Simulation summary

AgSbS (C2/m, #12) by DFT (r2SCAN) → lowest optical phonon at the zone centre (negative if imaginary) 25.12 cm⁻¹